Simulation summary

- CeIrIn5 (P4/mmm), Mn substituting for Ir, 1 in 4: TM (remark: doubtful) net spin moment of the cell 6.138 μB
- orthorhombic Ba3GeO (Pnma), (100) face, 3.8 Å thick film: PBEsol surface energy 0.5 J/m2
- MgB2S4 (I4/m), neutral Mg vacancy, 56-atom cell, from the pure elements: r2SCAN formation energy 4.7 eV
- rhombohedral NiCuAl2 (R3m), (11-20) face, 4.1 Å thick film: r2SCAN surface energy 1.5 J/m2
- Sc2MoGa5 (I4mm): PBEsol+DMFT largest lasting moment of a d shell in the paramagnet 0.100 μB, largest instantaneous moment of a d shell 1.769 μB, mass enhancement of the quasiparticles 1.042
- cubic HfMoFe4 (F-43m), neutral vacant molybdenum site, simulation box of 24 atoms: PBEsol mean outward shift of the defect site's first shell of neighbours -0.011 Å, largest shift of a host atom 0.195 Å
- tetragonal V3Mo2Pd (P4/mmm), neutral molybdenum-on-vanadium antisite defect (next to 4 Mo, 4 Pd and 6 V), simulation box of 24 atoms: PBEsol density of states within about 0.4 eV of the Fermi level 0.955 states/eV per atom
- tetragonal HfPd6Al (P4/mmm), neutral vacant palladium site (next to 2 Al, 2 Hf and 8 Pd), supercell size: 32 atoms, reference: pure elements: r2SCAN formation energy 1.9 eV
- tetragonal MgY2Sc (P4/mmm): optPBE-vdW elastic Debye temperature 242.9 K
- Cu3Au-type MnPd3, (111) face, 4.4 Å thick film: PBEsol+DMFT largest lasting moment of a d shell in the paramagnet 4.197 μB, largest instantaneous moment of a d shell 4.262 μB
- rhombohedral La2IrAg (R-3m), (11-20) face, 12.6 Å thick film: r2SCAN density of states within about 0.2 eV of the Fermi level 0.568 states/eV per atom
- tetragonal In3Ga2Te3Se2 (I4/mmm): r2SCAN density of states within about 0.2 eV of the Fermi level 0.402 states/eV per atom
- orthorhombic Rh2B (Pnnm), (001) face, 4.7 Å thick film: r2SCAN work function 5.1 eV
- tetragonal YbAu2 (I4/mmm), (110) face, 12.9 Å thick film: HSE06 calculated band gap 0.0 eV
- Ba2SrMg (P4mm): LDA density of states within about 0.2 eV of the Fermi level 0.994 states/eV per atom, mean Fermi velocity 3.150 10⁵ m/s
- orthorhombic Mg5PdZn2 (Fmmm), silver atom occupying a palladium lattice site, substitution level 1/4: SOGGA substitution energy 0.8 eV
- tetragonal Mg7PbS4Se2Te2 (I4mm): r2SCAN volume 22 Å³/atom
- tetragonal FeCo2Pt (P4mm): r2SCAN net magnetic moment 1.7 μB/atom
- tetragonal CaB2C2 (I4/mcm), yttrium atom occupying a calcium lattice site, substitution level 1/8: r2SCAN lattice constant a 5.343 Å, lattice constant c 7.350 Å, mean distance from the doped site to its 16 nearest neighbours 2.721 Å, change in volume per atom -0.673 %
- monoclinic InGa6N4Sb3 (Cm): r2SCAN volume 18 Å³/atom
- powellite (CaMoO4), strontium atom occupying a calcium lattice site, doped with 10% strontium: HSE06 lattice constant a 5.259 Å, lattice constant c 11.52 Å, mean distance from the doped site to its 8 nearest neighbours 2.552 Å, change in volume per atom 1.256 %
- tetragonal PdTi2Ge2 (P4/mbm): LDA density of states within about 0.4 eV of the Fermi level 0.709 states/eV per atom
- monoclinic BaAg2SiSe2Te2 (C2), (100) face, 7.3 Å thick film: HISS calculated band gap 2.8 eV
- monoclinic IrNi5 (Cm): PET-OMat-S (machine-learned potential) shear modulus (Hill average) 80.25 GPa, Young's modulus (Hill average) 214.1 GPa, Poisson's ratio (Hill average) 0.334, longitudinal speed of sound in a polycrystal 5.261 km/s, transverse speed of sound in a polycrystal 2.628 km/s, elastic Debye temperature 388.1 K